Computed values

H$_2$S(ads) on clean Ni(100), coverage 1.04 per nm², reacted: split into S (on Ni) and 2 × H (on Ni), 2 S-H bonds opened by r²SCAN+rVV10 (remark: this method missed its lab check; other products may be lower) -> reactive adsorption energy from the gas (negative if exothermic) -4.13 eV